DFT results

Formula	Space group	System	Method	Remark	Result
Na₂GeTeO₆	R3, #146	-	PBEsol	-	total (electronic + ionic) dielectric constant 8.1
rutile germanium oxide	-	point defect Bi_Ge, 1/8 substitution	PBE	doubtful	total spin magnetic moment of the cell 0.000 μ_B; maximum local spin moment 0.000 μ_B
BiSb3O4Br4	-	Si substituting for Sb (site 2 of 2) in a sheet, 1 in 6	r2SCAN	doubtful	total spin magnetic moment of the cell 0.111 μ_B; maximum local spin moment 0.016 μ_B
ordered Cd₀.₅Zn₀.₅Te(112̄0) surface	P3m1, #156	slab thickness = 8.8 Å	PBEsol	-	ionization energy 5.39 eV
SnGe2Si2	R3m	-	PBE	-	a 4.113 angstrom; lattice constant c 50.49 angstrom
Ge₂N₂O(010) surface	Cmc2₁, #36	slab thickness = 11.7 Å	HSE06@PBE	-	calculated minimum direct band gap 2.884 eV
Na2S	Fm-3m	(110) surface, 15.8 Å film	HSE06@PBE	-	calculated minimum direct band gap 3.443 eV
InAl2Sb3	P3m1	(11-20) surface, 9.0 Å film	AM05	-	ionization energy 4.62 eV
2H delafossite silver cobaltite	-	neutral point defect V_Co, 32 atoms per supercell	HSE06	-	calculated largest energy gap near the Fermi level 1.513 eV; calculated HOMO-LUMO energy gap ΔE_HL 1.513 eV; total spin magnetic moment of the cell 3 μ_B; maximum local spin moment 0.772 μ_B
IrTiO₄	Cmmm, #65	neutral point defect V_O (next to 2 Ir and 1 Ti), 24 atoms per supercell	BLYP	-	DOS within ~0.4 eV of E_F 0.448 states/eV per atom
FePd(112̄0) surface	R3̄m, #166	slab thickness = 9.5 Å	PBE	-	electron work function 4.34 eV
YSc2Ga2N5	R-3m	Al substituting for Ga, 1 in 6	PET-OMat-S (machine-learned potential)	-	substitution energy -2.08 eV